Task: estimate the GGA-PBEsol result for La-substituted wurtzite Ga0.75Sc0.25N (4.17% cation-site substitution) (stress-free, one Ga34Sc12La2N48 SQS, homogeneous ferroelectric reversal along the path through the layered-hexagonal nonpolar reference) (remark: not checked against measurements).
Answer: ferroelectric switching energy barrier 241.6 meV per formula unit, ΔE(reversed − initial), same dopant site occupancy 6.0 meV per formula unit and spontaneous polarization P_s (half the switched charge along c) 117.2 μC cm⁻²

Q: What does r²SCAN give for polar Pca2₁ ZrO2 with cation-site fractions of 12.5% Y and 12.5% Ta (0 GPa, one Zr24Y4Ta4O64 quasirandom supercell, lowest of the unconstrained ferroelectric switching paths found, 32 formula units) (remark: not checked against measurements)?
A: The ferroelectric switching energy barrier is 14.6 meV per formula unit.

Task: estimate the r2SCAN+rVV10 result for polar orthorhombic (Pca21) HfO2 with La on 6.25% of the cation sites and W on 3.12% of the cation sites (stress-free, one quasi-random Hf29La2WO64 cell, lowest unconstrained path found for polarization reversal in 32 formula units) (remark: not checked against measurements).
Answer: ferroelectric switching energy barrier 39.6 meV per formula unit

Q: What does GGA-PBEsol give for Sc-doped wurtzite GaN (41.7% of cations replaced), dopants in full columns along [0001] (σ = 0, Ga28Sc20N48 cell, uniform +P → layered hexagonal → −P switching) (remark: not checked against measurements)?
A: The ferroelectric switching energy barrier is 127.7 meV per formula unit and the ΔE(reversed − initial), same dopant site occupancy is -0.1 meV per formula unit.